With r2SCAN, we obtain for an O atom (bonded to 2 In and 2 Ga at 1.83 to 2.36 Å) in amorphous In-Ga oxide (In:Ga = 1:5) (defect-free, quenched sample 3) (remark: such values missed their lab check; a learned potential made the glass) an electric quadrupole coupling constant C_Q of the O-17 nucleus of -3.70 MHz and an electric-field-gradient (EFG) asymmetry η of 0.72.
Calculations on an O atom (bonded to 2 Ga and 1 Zn; 3.70 Å from the defect) at an O vacancy holding one H (charge +1; as H on metal; the missing O was bonded to 2 Ga and 1 Zn; nearest metals Ga at 1.9 Å, Ga at 1.9 Å, Zn at 2.3 Å, Zn at 3.6 Å and Zn at 3.7 Å) in amorphous InGaZnO_x (In/Ga/Zn molar ratio 1/4/1) with r2SCAN (remark: such values missed their lab check; a learned potential made the glass) yield an electric quadrupole coupling constant C_Q of the O-17 nucleus of 5.61 MHz and an electric-field-gradient (EFG) asymmetry η of 0.38.
With LAK on r²SCAN geometries, we obtain for an O atom (bonded to 2 In and 1 Zn; 2.97 Å from the defect) at an O vacancy (charge 0; the missing O was bonded to 2 In and 1 Ga; nearest metals Ga at 1.4 Å, In at 2.0 Å, In at 2.0 Å, Ga at 3.1 Å and Zn at 3.1 Å) in a-InGaZnO<sub>4</sub> (low density, 4.75 g/cc) (remark: such values missed their lab check; a learned potential made the glass) an electric quadrupole coupling constant C_Q of the O-17 nucleus of 4.44 MHz.
Calculations on an O atom (bonded to 1 In, 1 Ga and 1 Zn; 3.73 Å from the defect) at an O vacancy with one H 2.9 Å away (charge -1; as H on metal; the missing O was bonded to 1 Ga and 2 Zn; the metals nearest to the vacant site are Ga at 1.5 Å, Zn at 1.7 Å, Zn at 1.8 Å, Zn at 2.7 Å and Ga at 3.3 Å) in amorphous In-Ga-Zn oxide (In:Ga:Zn = 1:3:6) with HSE06 on r²SCAN geometries (remark: such values missed their lab check; a learned potential made the glass; metals trap two of the electrons, and in HSE06 such forms are almost never as stable as charge +1) yield an electric quadrupole coupling constant C_Q of the O-17 nucleus of 5.04 MHz.